According to r²SCAN, an As_Si-V_O pair in low quartz (silicon dioxide) (net spin 0 μB at charge +1 and 1 μB at charge 0, in a metastable form at charge +1) (remark: such barriers missed their lab check, and real ones can be far lower) has a ΔE_b for e⁻ capture (Marcus), initial charge state +1 of 0.23 eV, a classical h⁺ capture barrier (CCD curve crossing, q_initial = 0) of 0.89 eV and a nonradiative hole capture barrier in the Marcus approximation, charge state 0 before capture of 0.42 eV. At the DD-r2SCAN level, the Ga_N defect in wurtzite gallium(III) nitride [P63mc] (net spin 1 μB at charge +3 and 2 μB at charge +2, in a metastable form at charge +2) (remark: one charge is never the lowest (negative U); one vibration describes it poorly; such barriers missed their lab check, and real ones can be far lower) shows a ΔE_b for e⁻ capture (Marcus), initial charge state +3 of 0.39 eV. At the r²SCAN level, Sb on Si's site next to interstitial N in diamond cubic Si [Fd-3m] (net spin 1 μB at charge +1 and 0 μB at charge 0) (remark: other motions may carry the capture; the carrier changes its orbital on the way; such barriers missed their lab check, and real ones can be far lower) shows a ΔE_b for e⁻ capture (Marcus), initial charge state +1 of 0.04 eV. According to DD-r2SCAN, Na on Hf's site in monoclinic HfO2 [P21/c] (net spin 1 μB at charge 0 and 0 μB at charge -1, in a metastable form at charge -1) (remark: one vibration describes it poorly; the host also self-traps holes; such barriers missed their lab check, and real ones can be far lower) has a nonradiative hole capture barrier in the Marcus approximation, charge state -1 before capture of 0.01 eV. According to HSE, a vacancy of Si next to a vacancy of Si in 4H-SiC [P63mc] (on the hexagonal site of Si and the quasi-cubic site of Si, net spin 6 μB at charge -2 and 5 μB at charge -3, in a metastable form at charge -2 and -3) (remark: the same atoms are lower as another defect; the pair isn't bound at some charges; such barriers missed their lab check, and real ones can be far lower) has a ΔE_b for e⁻ capture (Marcus), initial charge state -2 of 0.02 eV. At the DD-r2SCAN level, a vacancy of Ge next to interstitial F in diamond-cubic Ge [Fd-3m] (net spin 0 μB at charge +1 and 1 μB at charge 0) (remark: the carrier changes its orbital on the way; such barriers missed their lab check, and real ones can be far lower) shows a ΔE_b for e⁻ capture (Marcus), initial charge state +1 of 0.72 eV, a classical h⁺ capture barrier (CCD curve crossing, q_initial = 0) of 0.04 eV and a nonradiative hole capture barrier in the Marcus approximation, charge state 0 before capture of 0.03 eV. According to DD-r2SCAN, a Mg_Si-V_N pair in β-trisilicon tetranitride [P63/m] (on the N site with 3 Si neighbours at a mean 1.73 Å, net spin 0 μB at charge +1 and 1 μB at charge 0) (remark: one charge is never the lowest (negative U); such barriers missed their lab check, and real ones can be far lower) has a ΔE_b for e⁻ capture (Marcus), initial charge state +1 of 0.99 eV and a nonradiative hole capture barrier in the Marcus approximation, charge state 0 before capture of 0.00 eV. At the r²SCAN level, a vacancy of O next to interstitial H in beta-Ga2O3 [C2/m] (on the O site with 3 Ga neighbours at a mean 1.91 Å, net spin 1 μB at charge +2 and 0 μB at charge +1, in a metastable form at charge +1) (remark: one charge is never the lowest (negative U); the pair isn't bound at some charges; the host also self-traps holes; such barriers missed their lab check, and real ones can be far lower) shows a nonradiative hole capture barrier in the Marcus approximation, charge state +1 before capture of 0.00 eV.